DFT results

compound, space group, system, theory, lattice constant a [Å], lattice constant c [Å], density [g/cm³], mean distance to the nearest neighbour [Å], shortest distance from Sb to its first shell of neighbours [Å], longest distance from Sb to its first shell of neighbours [Å]
Al2AsSb, #160, +2% strain applied along the [0001] axis, r²SCAN, 4.176, 21.01, 3.936, 2.534, 2.622, 2.700